Calculated properties

Calculations on ZrTa2AlC2 in P63/mmc with r2SCAN+rVV10 (remark: doubtful: the average over energy may be far from the value at the Fermi level itself, and can even change the other way) yield a mean density of states in a window of roughly ±0.4 eV centred on EF of 0.268 states/eV per atom.
With HSE06, we obtain for Al3PAs2 in C2, No. 5 a volume of 22.1 A^3/atom.